Computed values

## NbW2MoSe8 (space group Pmm2, no. 25), neutral point defect V_W (site 2 of 2), 24-site supercell
r2SCAN+rVV10 results
mean outward shift of the defect site's first shell of neighbours: 0.005 Å
largest shift of a host atom: 0.070 Å

## Y4P2Se3 (space group P-6m2, no. 187)
PBEsol results
elastic constant C44: 10.54 GPa
highest zone-centre vibration of the computed cell: 258.2 cm⁻¹
Poisson's ratio (Hill average): 0.361
longitudinal speed of sound in a polycrystal: 4.331 km/s
transverse speed of sound in a polycrystal: 2.017 km/s
elastic Debye temperature: 228.7 K

## ZrCo2 (space group Fd-3m, no. 227), point defect Mo_Co, with 25% molybdenum
PBEsol results
density of states within about 0.4 eV of the Fermi level: 1.085 states/eV per atom

## α-gallium germanium telluride
PBE+D3(BJ) results
calculated gap between filled and empty levels: 0.000 eV